Calculated properties

1. a-InGaZnO (In:Ga:Zn = 2:1:1), O atom (bonded to 2 In and 2 Zn; 3.23 Å from the defect) at an O vacancy holding two H (charge 0; as two H on metals; the missing O was bonded to 2 In and 2 Zn; nearest metals Zn at 2.0 Å, In at 2.1 Å, In at 2.2 Å, Zn at 2.5 Å and Zn at 3.4 Å): LAK on r²SCAN geometries (remark: such values missed their lab check; a learned potential made the glass) quadrupole coupling C_Q of ¹⁷O -3.62 MHz
2. Ga2O3 with an amorphous structure, O atom (bonded to 3 Ga; 3.70 Å from the defect) at an O vacancy (charge +2; the missing O was bonded to 3 Ga; nearest metals Ga at 2.2 Å, Ga at 2.4 Å, Ga at 2.7 Å, Ga at 3.4 Å and Ga at 3.5 Å): r²SCAN (remark: such values missed their lab check; a learned potential made the glass) quadrupole coupling C_Q of ¹⁷O 6.76 MHz, field-gradient asymmetry η 0.27
3. a-InGaZnO (In:Ga:Zn = 2:1:2), O atom (bonded to 2 In and 1 Zn at 1.86 to 2.09 Å), defect-free, quenched sample 1: r²SCAN (remark: such values missed their lab check; a learned potential made the glass) quadrupole coupling C_Q of ¹⁷O 4.25 MHz, field-gradient asymmetry η 0.55
4. InGaZnO4 with an amorphous structure, O atom (bonded to 2 In and 2 Ga; 3.88 Å from the defect) at interstitial H (charge -1; as H on metal; nearest metals In at 1.8 Å, Zn at 2.0 Å, Ga at 2.9 Å, Ga at 3.0 Å and Ga at 3.2 Å): HSE06 on r²SCAN geometries (remark: such values missed their lab check; a learned potential made the glass; usually not the lowest form at this charge; includes a lasting rearrangement of the glass) quadrupole coupling C_Q of ¹⁷O 2.49 MHz
5. a-InGaZnO (In:Ga:Zn = 1:1:4), O atom (of a hydroxyl; neighbours Zn at 1.98 Å (which has 4 O), In at 2.06 Å (5 O); H at 0.985 Å; 0.99 Å from the defect) at interstitial H (charge +1; as a hydroxyl; nearest metals Zn at 2.3 Å, Ga at 2.5 Å, Zn at 2.5 Å, In at 2.6 Å and Zn at 2.9 Å): LAK on r²SCAN geometries (remark: such values missed their lab check; a learned potential made the glass; includes a lasting rearrangement of the glass; the sign means little, as η is near 1) quadrupole coupling C_Q of ¹⁷O -5.14 MHz, field-gradient asymmetry η 0.77
6. a-InGaZnO (In:Ga:Zn = 2:1:3), O atom (bonded to 1 In and 3 Zn; 3.35 Å from the defect) at interstitial H (charge +1; as a hydroxyl; nearest metals In at 2.3 Å, Zn at 2.5 Å, In at 2.6 Å, Zn at 3.0 Å and In at 3.1 Å): HSE06 on r²SCAN geometries (remark: such values missed their lab check; a learned potential made the glass) quadrupole coupling C_Q of ¹⁷O -2.37 MHz
7. In2O3 with an amorphous structure, O atom (bonded to 3 In at 2.07 to 2.14 Å), defect-free, quenched sample 3: r²SCAN (remark: such values missed their lab check; a learned potential made the glass) quadrupole coupling C_Q of ¹⁷O 1.33 MHz, field-gradient asymmetry η 0.71
8. amorphous In-Ga oxide (In:Ga = 1:1), O atom (of a hydroxyl; neighbours Ga at 1.90 Å (which has 4 O), Ga at 1.90 Å (4 O); H at 1.002 Å; 1.0 Å from the defect) at an O vacancy holding two H (charge +2; as one H on metal and a hydroxyl; the missing O was bonded to 1 In and 2 Ga; nearest metals In at 2.0 Å, Ga at 2.2 Å, Ga at 2.2 Å, Ga at 3.2 Å and In at 3.3 Å): r²SCAN (remark: such values missed their lab check; a learned potential made the glass; the structure isn't a minimum in HSE06) quadrupole coupling C_Q of ¹⁷O 5.99 MHz, field-gradient asymmetry η 0.29
9. non-crystalline In-Ga oxide of metal composition In:Ga = 1:5, O atom (bonded to 3 Ga; 3.16 Å from the defect) at interstitial H (charge +1; as a hydroxyl; nearest metals Ga at 2.3 Å, Ga at 2.4 Å, Ga at 2.5 Å, Ga at 2.8 Å and Ga at 3.4 Å): LAK on r²SCAN geometries (remark: such values missed their lab check; a learned potential made the glass; includes a lasting rearrangement of the glass) quadrupole coupling C_Q of ¹⁷O 5.55 MHz
10. a-InGaZnO (In:Ga:Zn = 1:3:2), O atom (bonded to 2 Ga and 1 Zn; 2.90 Å from the defect) at interstitial H (charge -1; as a hydroxyl; nearest metals Ga at 2.4 Å, Zn at 2.6 Å, In at 3.0 Å, Ga at 3.1 Å and Zn at 3.3 Å): LAK on r²SCAN geometries (remark: such values missed their lab check; a learned potential made the glass; metals trap two of the electrons, and in HSE06 such forms are almost never as stable as charge +1; includes a lasting rearrangement of the glass) quadrupole coupling C_Q of ¹⁷O 4.84 MHz
11. a-InGaZnO (In:Ga:Zn = 3:2:1), O atom (bonded to 3 In at 2.05 to 2.20 Å), defect-free, quenched sample 1: r²SCAN with semicore states (remark: such values missed their lab check; a learned potential made the glass) quadrupole coupling C_Q of ¹⁷O 3.95 MHz
12. amorphous In-Zn oxide (In:Zn = 1:2), O atom (bonded to 2 In and 2 Zn; 2.87 Å from the defect) at interstitial H (charge -1; as H on metal; nearest metals Zn at 1.6 Å, Zn at 1.8 Å, Zn at 2.3 Å, Zn at 3.1 Å and In at 3.3 Å): r²SCAN (remark: such values missed their lab check; a learned potential made the glass; usually not the lowest form at this charge; includes a lasting rearrangement of the glass) quadrupole coupling C_Q of ¹⁷O 3.90 MHz, field-gradient asymmetry η 0.35
13. amorphous In-Ga-Zn oxide (In:Ga:Zn = 5:1:3), O atom (bonded to 3 In; 3.50 Å from the defect) at an O vacancy (charge +2; the missing O was bonded to 4 In; nearest metals In at 2.1 Å, In at 2.4 Å, In at 2.5 Å, In at 2.6 Å and Zn at 3.7 Å): LAK on r²SCAN geometries (remark: such values missed their lab check; a learned potential made the glass) quadrupole coupling C_Q of ¹⁷O 5.53 MHz
14. amorphous In-Ga-Zn oxide (In:Ga:Zn = 3:1:1), O atom (bonded to 3 In; 2.90 Å from the defect) at an O vacancy (charge 0; the missing O was bonded to 2 In, 1 Ga and 1 Zn; nearest metals In at 1.4 Å, Ga at 1.7 Å, Zn at 2.5 Å, In at 2.5 Å and In at 3.7 Å): r²SCAN (remark: such values missed their lab check; a learned potential made the glass) quadrupole coupling C_Q of ¹⁷O 5.30 MHz, field-gradient asymmetry η 0.69
15. a-InGaZnO (In:Ga:Zn = 1:2:1), O atom (bonded to 2 In and 1 Ga; 2.40 Å from the defect) at an O vacancy holding one H (charge -1; as H on metal; the missing O was bonded to 1 In, 2 Ga and 1 Zn; nearest metals Ga at 1.8 Å, In at 2.0 Å, In at 2.2 Å, Zn at 2.5 Å and In at 3.2 Å): r²SCAN (remark: such values missed their lab check; a learned potential made the glass; the structure isn't a minimum in HSE06; metals trap two of the electrons, and in HSE06 such forms are almost never as stable as charge +1) quadrupole coupling C_Q of ¹⁷O 3.70 MHz, field-gradient asymmetry η 0.28
16. a-InGaZnO (In:Ga:Zn = 1:1:2), O atom (bonded to 1 In, 1 Ga and 2 Zn; 2.86 Å from the defect) at an O vacancy (charge 0; the missing O was bonded to 2 In and 2 Zn; nearest metals Zn at 1.7 Å, In at 2.0 Å, In at 2.1 Å, Zn at 2.4 Å and In at 3.2 Å): r²SCAN (remark: such values missed their lab check; a learned potential made the glass) quadrupole coupling C_Q of ¹⁷O -3.10 MHz, field-gradient asymmetry η 0.29
17. non-crystalline In-Ga oxide of metal composition In:Ga = 2:1, O atom (bonded to 4 In at 2.17 to 2.22 Å), defect-free, quenched sample 2: LAK on r²SCAN geometries (remark: such values missed their lab check; a learned potential made the glass) quadrupole coupling C_Q of ¹⁷O 1.96 MHz
18. a-InGaZnO (In:Ga:Zn = 1:3:6), O atom (bonded to 3 Zn; 3.37 Å from the defect) at an O vacancy (charge +2; the missing O was bonded to 2 Ga and 2 Zn; nearest metals Zn at 2.4 Å, Ga at 2.4 Å, Zn at 2.5 Å, Ga at 3.0 Å and Zn at 3.1 Å): LAK on r²SCAN geometries (remark: such values missed their lab check; a learned potential made the glass) quadrupole coupling C_Q of ¹⁷O 4.66 MHz
19. non-crystalline In-Ga oxide of metal composition In:Ga = 1:2, O atom (bonded to 1 In and 2 Ga; 3.92 Å from the defect) at an O vacancy (charge +2; the missing O was bonded to 4 In; nearest metals In at 2.0 Å, In at 2.2 Å, In at 2.5 Å, Ga at 3.2 Å and In at 3.5 Å): r²SCAN (remark: such values missed their lab check; a learned potential made the glass; includes a lasting rearrangement of the glass) quadrupole coupling C_Q of ¹⁷O 5.79 MHz, field-gradient asymmetry η 0.54
20. non-crystalline In-Zn oxide of metal composition In:Zn = 1:1, O atom (bonded to 4 In; 3.48 Å from the defect) at interstitial H (charge -1; as H on metal; nearest metals Zn at 1.7 Å, In at 1.8 Å, In at 3.1 Å, Zn at 3.1 Å and In at 3.3 Å): r²SCAN (remark: such values missed their lab check; a learned potential made the glass; usually not the lowest form at this charge; includes a lasting rearrangement of the glass) quadrupole coupling C_Q of ¹⁷O -1.05 MHz, field-gradient asymmetry η 0.29
21. a-InGaZnO (In:Ga:Zn = 5:1:6), O atom (bonded to 2 In and 2 Zn; 3.41 Å from the defect) at an O vacancy (charge 0; the missing O was bonded to 1 In and 3 Zn; nearest metals In at 1.5 Å, Zn at 1.8 Å, Zn at 1.9 Å, Zn at 2.6 Å and Zn at 3.0 Å): HSE06 on r²SCAN geometries (remark: such values missed their lab check; a learned potential made the glass) quadrupole coupling C_Q of ¹⁷O 0.77 MHz
22. a-InGaZnO (In:Ga:Zn = 4:1:1), O atom (bonded to 3 In and 1 Zn at 2.06 to 2.31 Å), defect-free, quenched sample 1: r²SCAN with semicore states (remark: such values missed their lab check; a learned potential made the glass) quadrupole coupling C_Q of ¹⁷O 2.95 MHz
23. non-crystalline Ga-Zn oxide of metal composition Ga:Zn = 1:1, O atom (bonded to 1 Ga and 3 Zn; 2.82 Å from the defect) at interstitial H (charge -1; as H on metal; nearest metals Ga at 1.6 Å, Zn at 2.4 Å, Ga at 3.0 Å, Ga at 3.2 Å and Zn at 3.3 Å): HSE06 on r²SCAN geometries (remark: such values missed their lab check; a learned potential made the glass; usually not the lowest form at this charge) quadrupole coupling C_Q of ¹⁷O 3.05 MHz
24. non-crystalline In-Zn oxide of metal composition In:Zn = 1:5, O atom (bonded to 2 In and 2 Zn; 2.61 Å from the defect) at an O vacancy (charge 0; the missing O was bonded to 3 In and 2 Zn; nearest metals In at 1.5 Å, Zn at 2.2 Å, Zn at 2.3 Å, In at 2.6 Å and In at 2.6 Å): LAK on r²SCAN geometries (remark: such values missed their lab check; a learned potential made the glass; the sign means little, as η is near 1) quadrupole coupling C_Q of ¹⁷O -2.64 MHz